Simulation summary

Within HSE06, V_O+N near the SiO<sub>2</sub>-on-Si(001) interface (model 3) (1.8 Å into the amorphous SiO2 from interface 1) (remark: one site in one model; includes a wider rearrangement of the stack; the defect moves or rebonds away from this site; its depth differs with its charge; not checked against measurements) is found to have a binding energy of N relative to a free N atom (positive if bound), charge state 0 before and after binding of 6.53 eV and a BE relative to gas-phase atomic N (E<sub>F</sub> = (E<sub>C</sub> + E<sub>V</sub>)/2 of Si, positive = favorable binding) of 6.53 eV.
Within HSE06, an O vacancy with added N near the interface of Al2O3 on GaN(0001) (1.1 Å into the amorphous Al2O3 from interface 2, the N face, (000-1), of GaN against Al2O3) (remark: one site in one model; the defect moves or rebonds away from this site; not checked against measurements) is found to have a binding energy of N relative to a free N atom (positive if bound), charge state 0 before and after binding of 5.96 eV, a binding energy of N relative to a free N atom (positive if bound), charge state -1 before and after binding of 7.82 eV, a N binding energy E<sub>b</sub> (free-atom reference, positive if bound, E<sub>F</sub> at GaN midgap) of 5.96 eV and a binding energy with respect to free atomic nitrogen for a Fermi level at the GaN conduction-band edge (positive means favourable) of 7.25 eV.
an O vacancy with added N near the interface of HfO2 on GaN(0001) (0.8 Å into the amorphous HfO2 from interface 1, the Ga face, (0001), of GaN against HfO2) was studied in r2SCAN (remark: one site in one model; includes a wider rearrangement of the stack; a lower structure may be missing; not checked against measurements), where its binding energy of N relative to a free N atom (positive if bound), charge state +2 before and after binding equals 3.37 eV, its N binding energy E<sub>b</sub> (free-atom reference, E<sub>F</sub> at the GaN VBM, positive = bound) equals 3.59 eV and its N binding energy E<sub>b</sub> (free-atom reference, positive if bound, E<sub>F</sub> at GaN midgap) equals 5.29 eV.
near-interfacial V_O defect with one N atom added, a-Al<sub>2</sub>O<sub>3</sub> on a-InGa<sub>3</sub>Zn<sub>2</sub>O<sub>8</sub> (1.1 Å into the amorphous InGa3Zn2O8 from interface 1) was studied in HISS (remark: one site in one model; a lower structure may be missing; the passivant doesn't stay bonded at the defect; includes a wider rearrangement of the stack; an unsure charge correction; not checked against measurements), where its detachment energy of nitrogen as a free atom when the Fermi level lies at the valence band edge of amorphous InGa<sub>3</sub>Zn<sub>2</sub>O<sub>8</sub> equals 8.52 eV.